crystal & case & functional & remark & E$_{slab}$+ads − E$_{slab}$ − E$_{ads}$,free [eV] \\
\hline
Hf(NEtMe)4 adsorbed on amorphous SiO2 with 4.1 F per nm² & coverage 0.69 per nm², intact & ωB97M-V//r2SCAN+rVV10 & not checked against measurements; one small patch, and a learned potential made the glass; the surface is metastable, as it has a lower form & -1.54 \\